Computed values

Calculations on SiH3Cl(ads) → SiH2Cl(ads) + H(ads) on TaSi2(10-12) (Si termination, I precoverage 6.5 nm⁻²) (1.53 nm² cell) with harmonic transition-state theory on rev-vdW-DF2 (remark: this method missed its lab check on clean surfaces' barriers; the barrier may be far too high, as the path may not begin at the reactant's lowest pose; the surface itself rearranges; the layer rearranges into a higher form than its reference, and a lower one may exist; the search may have missed a lower arrangement of the layer; getting through the layer probably has a higher barrier) yield a log10 of the reactive sticking coefficient at 300 °C, neglecting site blocking by the layer of -10.1.

Calculations on the reaction Ru(PhEt)(chd)* → Ru(PhEt)* + chd* on Ru(0001) precovered with 7.5 O per nm² (1.59 nm² cell, PhEt: ethylbenzene, chd: 1,3-cyclohexadiene) with harmonic transition-state theory on r²SCAN+rVV10//rev-vdW-DF2 (remark: the same calculation in rev-vdW-DF2 missed its lab check on clean surfaces' barriers; the path may rise further; any barrier to entering the layer is left out; only an estimate, as no saddle converged; may be too fast, as any rise to the separated fragments isn't counted) yield a log10 of the reactive sticking coefficient at 300 °C, neglecting site blocking by the layer of -1.5.

Calculations on the reaction Ir(CH2CHCHCH2)(Cp)* → Ir(cyclo[CCHCHCHCH])(CH2CHCHCH2)* + H* on Ir(111) precovered with 5.6 CO per nm² (1.61 nm² cell) with harmonic transition-state theory on RPBE//rev-vdW-DF2 (remark: the barrier may be too low, as DFT didn't follow the whole path; any barrier to entering the layer is left out; may be too fast, as any rise to the separated fragments isn't counted) yield a log10 of the reactive sticking coefficient at 300 °C, neglecting site blocking by the layer of -14.8.

With harmonic transition-state theory on optB88-vdW//rev-vdW-DF2, we obtain for MoCl4(a) → MoCl3(a) + Cl(a) on the Mo(321) surface with a preadsorbed aluminum density of 5.4 atoms/nm² (1.11 nm² cell) (remark: the same calculation in rev-vdW-DF2 missed its lab check on clean surfaces' barriers; may be too fast, as any rise to the separated fragments isn't counted) a log₁₀ of the surface reaction probability per collision from the gas phase at 300 °C of 0.0.

With harmonic transition-state theory on RPBE//rev-vdW-DF2, we obtain for the reaction Rh(CH2CHCHCH2)(Cp)* → Rh(Cp)* + CH2CHCHCH2* on Rh(111) precovered with 1.9 (Cp) per nm² (1.57 nm² cell) (remark: the barrier may be too high, as the path starts above the reactants' lowest state; DFT didn't follow the whole path; may be too fast, as any rise to the separated fragments isn't counted) a log10 of the reactive sticking coefficient at 300 °C, neglecting site blocking by the layer of -31.8.

With harmonic transition-state theory on rev-vdW-DF2, we obtain for SiCl4* → SiCl3* + Cl* on Si-terminated tetragonal MoSi2(112) with 16.9 preadsorbed Si atoms/nm² (1.24 nm² cell) (remark: this method missed its lab check on clean surfaces' barriers; the layer has a lower arrangement that the search missed; the surface itself rearranges; counts from the reactant's rearranged layer; DFT didn't follow the whole path; may be too fast, as any rise to the separated fragments isn't counted) a log₁₀ of the surface reaction probability per collision from the gas phase at 300 °C of -3.2.

With harmonic transition-state theory on RPBE//rev-vdW-DF2, we obtain for the reaction Ni(CO)4* → Ni(CO)3* + CO* on Si-terminated NiSi2(111) precovered with 2.6 N(CH3)2 per nm² (1.15 nm² cell) (remark: may be too fast, as any rise to the separated fragments isn't counted) a log10 of the reactive sticking coefficient at 300 °C, neglecting site blocking by the layer of -26.2.

Calculations on bond scission in Ti(CH3)Cl3* to give TiCl3* and CH3* on Al-terminated Al3Ti(110) with a pre-existing C adlayer of 10.7 atoms per nm² (1.4 nm² cell) with harmonic transition-state theory on RPBE//rev-vdW-DF2 (remark: the layer has a lower arrangement that the search missed; the surface itself rearranges; counts from the reactant's rearranged layer; the top may be too high, as its layer is in a higher form than the reactant's; may include a further rebuilding of the surface; any barrier to entering the layer is left out) yield a log10 of the reactive sticking coefficient at 300 °C, neglecting site blocking by the layer of 0.0.

With harmonic transition-state theory on RPBE//rev-vdW-DF2, we obtain for the surface reaction SiH3Cl(ads) → SiH3(ads) + Cl(ads) on Ni/Si-terminated NiSi(111) initially covered with PF3 at 2.6 per nm² (1.16 nm² cell) (remark: any barrier to entering the layer is left out) a log10 of the reactive sticking coefficient at 300 °C, neglecting site blocking by the layer of -14.8.

Calculations on the reaction Ni(CH2CHCH2)(Cp)* → Ni(CH2CHCH2)* + (Cp)* on Al/Ni-terminated NiAl(110) precovered with 12.8 Al per nm² (0.94 nm² cell) with harmonic transition-state theory on RPBE//rev-vdW-DF2 (remark: the barrier may be far too high, as the path may not begin at the reactant's lowest pose; the saddle has no imaginary mode on a rigid slab; DFT didn't follow the whole path) yield a log₁₀ of the surface reaction probability per collision from the gas phase at 300 °C of -8.5.